{"formula": "Ni₅ZnAl₄", "sg": "P4/mmm", "xc": "r2SCAN meta-GGA", "hyperbolic window width [eV]": 0.00, "mean imaginary part of the interband dielectric function from 800 to 2500 nm": 13}
{"formula": "LuCo₃B₂", "sg": "P6/mmm", "xc": "r2SCAN meta-GGA", "hyperbolic window width [eV]": 0.00, "mean imaginary part of the interband dielectric function from 800 to 2500 nm": 35}